{"compound": "Nb2S5 (niobium sulfide)", "space_group": "Pbam", "system": "at 7.5 GPa", "method": "PW91", "theoretical band gap [eV]": 0.00}
{"compound": "CaSnO2 (calcium tin oxide)", "system": "sheet, -1.6% biaxial strain in its plane", "method": "PBE", "theoretical smallest direct gap [eV]": 2.015}
{"compound": "SrAl2HfO6 (strontium aluminum hafnium oxide)", "space_group": "Imm2", "system": "-1.6% biaxial strain in the (001) plane", "method": "PBE", "lattice constant a [Å]": 5.291, "lattice constant b [Å]": 7.389, "lattice constant c [Å]": 5.297, "density [g/cm³]": 6.673, "mean distance to the nearest neighbour [Å]": 1.958, "shortest distance from Sr to its first shell of neighbours [Å]": 2.313}
{"compound": "HfZr2N3 (hafnium zirconium nitride)", "space_group": "P-6m2", "method": "WC", "density of states within about 0.4 eV of the Fermi level [states/eV per atom]": 0.256}
{"compound": "W2Nb3", "space_group": "Fmmm", "method": "PET-OMAD-S (machine-learned potential)", "remark": "without LO-TO splitting", "top optical phonon [cm-1]": 198}
{"compound": "VSnS4 (vanadium tin sulfide)", "space_group": "P-3m1", "method": "r2SCAN", "remark": "doubtful", "density of states within about 0.2 eV of the Fermi level [states/eV per atom]": 0.287, "spin polarisation near the Fermi level [%]": 92.70}
{"compound": "Nb2Ta2C3Si", "space_group": "R3m", "method": "LDA", "volume [Å³/atom]": 12.3}
{"compound": "ordered Cd0.5Zn0.5Sb2", "space_group": "F222", "method": "PBE", "remark": "without LO-TO splitting", "top optical phonon [cm-1]": 164}
{"compound": "ZrGeO4", "space_group": "Cmmm", "system": "at 1.5 GPa", "method": "PBE", "theoretical band gap [eV]": 1.47}
{"compound": "FeNiO2 (iron nickel oxide)", "space_group": "P4/mmm", "method": "MACE-MPA-0 (machine-learned potential)", "bulk modulus [GPa]": 198}
{"compound": "ordered Sn0.5Ge0.5Te", "space_group": "Cm", "method": "GW (G₀W₀@PBE)", "theoretical band gap [eV]": 0.61}
{"compound": "ordered Sn0.5Si0.5C", "space_group": "P3m1", "system": "-1% uniaxial strain along [0001]", "method": "r2SCAN", "hole mass (harmonic mean over directions) [m_e]": 0.480}
{"compound": "ordered AlSe0.5S0.5", "space_group": "R3m", "method": "optB88-vdW", "remark": "without LO-TO splitting", "top optical phonon [cm-1]": 470}
{"compound": "NbW2MoSi8 (niobium tungsten molybdenum silicide)", "space_group": "P2/m", "system": "-0.5% biaxial strain in the (010) plane", "method": "LDA", "volume [Å³/atom]": 13.4}
{"compound": "Sr2TiRuO6 (strontium titanium ruthenium oxide)", "space_group": "P4/mmm", "method": "r2SCAN+rVV10", "density of states within about 0.2 eV of the Fermi level [states/eV per atom]": 0.130}
{"compound": "Hg2SbBr", "space_group": "P3m1", "system": "on the lattice of Hg2BiBr", "method": "PBE", "theoretical band gap [eV]": 0.00}
{"compound": "CsK2Mn2F9 (cesium potassium manganese fluoride)", "space_group": "P-62c", "method": "PBE+U", "lattice constant a [Å]": 6.182, "lattice constant c [Å]": 14.97}
{"compound": "ordered Zr0.5Ti0.5Si", "space_group": "P21/m", "system": "-1% biaxial strain in the (100) plane", "method": "PBE", "lattice constant a [Å]": 5.210, "lattice constant b [Å]": 3.686, "lattice constant c [Å]": 6.743, "density [g/cm³]": 5.008, "mean distance to the nearest neighbour [Å]": 2.538, "shortest distance from Ti to its first shell of neighbours [Å]": 2.594}
{"compound": "B8N7P", "space_group": "Fmm2", "method": "LDA", "volume [Å³/atom]": 9.6}
{"compound": "W2MoO9 (tungsten molybdenum oxide)", "space_group": "Cmmm", "system": "+2.25% biaxial strain in the (001) plane, other dimensions held", "method": "PET-OMAD-S (machine-learned potential)", "energy relative to the unstrained cell [meV/atom]": 20.24, "mean in-plane stress, positive in tension [GPa]": 9.208}
{"compound": "W2MoSi6 (tungsten molybdenum silicide)", "space_group": "Fmmm", "system": "+1.5% uniaxial strain along [001]", "method": "PBEsol", "theoretical band gap [eV]": 0.00}
{"compound": "Sr2ZrTiO6 (strontium zirconium titanium oxide)", "space_group": "P4/mmm", "system": "at 10 GPa", "method": "PBE", "volume [Å³/atom]": 12.7}
{"compound": "Ni7Au intermetallic", "space_group": "Fm-3m", "method": "EAM (force field)", "bulk modulus [GPa]": 168}
{"compound": "Na3AsSe4", "space_group": "P-421c", "system": "+2.25% biaxial strain in the (001) plane", "method": "r2SCAN", "theoretical band gap [eV]": 0.79}